DFT results

optB86b-vdW gives the (001) monoclinic IrPtSi2 surface (space group P2_1/m, monoclinic) (6.1-Å-thick slab) (remark: doubtful: it includes the strain energy of another functional's geometry) an E_surf of 2.08 J m-2.
PBEsol gives the (110) tetragonal NbCo2Al surface (space group P4/mmm, tetragonal) (5.9-Å-thick slab) (remark: doubtful: it includes the strain energy of another functional's geometry) an E_surf of 2.66 J m-2.
PBEsol gives the (11-20) hexagonal PtAu surface (space group P-6m2, hexagonal) (8.3-Å-thick slab) an E_surf of 1.68 J m-2.
PET-OMat-S (machine-learned potential) predicts that the (100) tetragonal ZrWTe8 surface (space group P422, tetragonal) (13.0-Å-thick slab) has an E_surf of 0.06 J m-2.
WC predicts that the (010) orthorhombic SnSiO4 surface (space group Cmmm, orthorhombic) (6.4-Å-thick slab) has an E_surf of 1.09 J m-2.
PBE gives the (111) vacancy-ordered double perovskite cesium tellurium chloride surface (6.2-Å-thick slab) an E_surf of 0.05 J m-2.
PBEsol gives the (111) antifluorite lithium sulfide surface (space group Fm-3m, cubic) (6.6-Å-thick slab) (remark: doubtful: it includes the strain energy of another functional's geometry) an E_surf of 0.39 J m-2.
PET-OMAD-S (machine-learned potential) gives the (11-20) trigonal HfWVC3 surface (space group P3m1, trigonal) (4.7-Å-thick slab) an E_surf of 3.25 J m-2.
PBE gives the (100) orthorhombic Al2SeS surface (space group Pmn2_1, orthorhombic) (9.4-Å-thick slab) an E_surf of 0.57 J m-2.
PBE predicts that the (10-10) surface of w-BN (space group P63mc) (8.8 Å film) (remark: doubtful: it includes the strain energy of another functional's geometry) has an E_surf of 2.02 J m-2.
PBEsol gives the (110) cubic CoCuAl surface (space group F-43m, cubic) (3.9-Å-thick slab) an E_surf of 1.44 J m-2.
LDA gives the (100) orthorhombic Pd2GeSi surface (space group Pmn2_1, orthorhombic) (7.0-Å-thick slab) (remark: doubtful: it includes the strain energy of another functional's geometry) an E_surf of 1.53 J m-2.